{"formula": "ZrGaAl2", "sg": "I4/mmm", "xc": "MACE-MPA-0 (machine-learned potential)", "elastic constant C44 [GPa]": 67.34, "VRH Poisson's ratio": 0.184, "longitudinal sound velocity v_l (polycrystalline) [km s⁻¹]": 6.203, "v_t (polycrystal) [km s⁻¹]": 3.859, "Debye temperature derived from elastic moduli [K]": 490.2}